At the LDA on r2SCAN+rVV10 geometries level, the (11-20)-oriented 180° domain wall in Al0.833Gd0.167N with the wurtzite structure (armchair-type inversion domain boundary, one disorder realization with 240 sites) (remark: not checked against measurements; the path didn't fully converge) shows an average domain wall migration barrier per unit area for a one-step advance of a flat wall of 233 mJ/m². According to LDA on r2SCAN+rVV10 geometries, the 180° domain wall on (010) in polar orthorhombic (Pca21) Hf0.917La0.042Ta0.042O2 (with the tetragonal pattern kept and the polar layers in register, one random arrangement of 216 sites) (remark: not checked against measurements) has a mean barrier for the wall to move one step, held flat (with oxygen staying in its cation tetrahedron) of 89 mJ/m². At the PBEsol on r2SCAN+rVV10 geometries level, the 180-degree domain wall lying in (010) in ferroelectric Pca21 Hf0.964La0.018Ta0.018O2 (phase flip of the tetragonal pattern, polar layers coincident across the wall, Pbca-like local stacking, a single random decoration of 168 lattice sites) (remark: not checked against measurements; its three steps pass no La) shows a mean barrier for the wall to move one step, held flat (with oxygen crossing the cation plane) of 283 mJ/m².